Calculated properties

With HSE06, we obtain for triclinic LiY15In15AsO48 (P1, triclinic) a heat of formation of -2.5 eV atom⁻¹.
Calculations on tetragonal Ti2TcO6(110) (P4_2/mnm, tetragonal) (on: cation) with r2SCAN+U yield an adsorption energy for CO bound to a cationic metal or metalloid centre of -1.34 eV.
With r2SCAN, we obtain for a neutral vacancy on the O sublattice (V(O)) in rhombohedral PbB2O4 (R3c, rhombohedral) a total magnetic moment difference (cell with one vacancy minus perfect cell) of 0.00 μB.
With r2SCAN+U, we obtain for monoclinic HgNi15TiSi7O32 (Cm, monoclinic) a mass density of 5.60 g cm⁻³ and a signed distance to the hull of all other phases (positive above) of 43 meV/atom.
Calculations on tetragonal ordered RhIn0.5Al0.5(103) (P4/mmm, tetragonal) with r2SCAN+rVV10 yield a specific surface energy of 2.0 J/m^2.
With r2SCAN+rVV10, we obtain for monoclinic Sc5Zr4N10 (C2/m, monoclinic) a shear modulus G of 154 GPa and an elastic modulus of 374 GPa.
Calculations on cubic Ni3PtO8 (P4_332, cubic) with r2SCAN+U yield an average volume per atom of 11 Å³ per atom.
With the study of adsorption in HSE06 (starting from r2SCAN's structures), we obtain for the (100) surface of GaAl5O9 (C2/m) an E_ads(F) from HSE06 of 2.49 eV.
With r2SCAN, we obtain for trigonal V4Pd2C3 (P-3m1, trigonal) a mass density of 7.67 g cm⁻³, a signed distance to the hull of all other phases (positive above) of 45 meV/atom, an E_coh per atom of 6.01 eV atom⁻¹ and a DOS(EF) of 0.61 per eV per atom.
Calculations on triclinic In2Ga3AlAs6 (P1, triclinic) with HSE06 yield a calculated minimum direct band gap of 1.24 eV and a calculated band gap in the presence of spin-orbit coupling of 1.13 eV.
With r2SCAN, we obtain for orthorhombic ordered ZnI1.5Br0.5(010) (Cmc2_1, orthorhombic) a VBM depth below vacuum of 6.3 eV.
Calculations on tetragonal MgHfN2 (I4_1/amd, tetragonal) with G0W0 with spin-orbit coupling yield a calculated band gap Eg of 1.9 eV.